r2SCAN run on monoclinic Na₂O₆PdTl₂ (C2/m, No. 12) finished: average QTAIM atomic volume of Na = 8.7 Å³, average QTAIM atomic volume of Tl = 16.6 Å³, average QTAIM atomic volume of Pd = 11.0 Å³, average QTAIM atomic volume of O = 15.1 Å³
r2SCAN run on orthorhombic FeRh₅Sc₂ (Pbam, No. 55) finished: average QTAIM atomic volume of Sc = 9.3 Å³, average QTAIM atomic volume of Fe = 11.2 Å³, average QTAIM atomic volume of Rh = 17.7 Å³
r2SCAN run on tetragonal Al₂Hf₂Pd (P4/mbm, No. 127) finished: average QTAIM atomic volume of Hf = 16.6 Å³, average QTAIM atomic volume of Pd = 28.3 Å³, average QTAIM atomic volume of Al = 14.0 Å³
r2SCAN+U run on monoclinic Ca₂NbO₆V (P2₁/c, No. 14) finished: average QTAIM atomic volume of Ca = 11.4 Å³, average QTAIM atomic volume of Nb = 8.8 Å³, average QTAIM atomic volume of V = 7.7 Å³, average QTAIM atomic volume of O = 12.8 Å³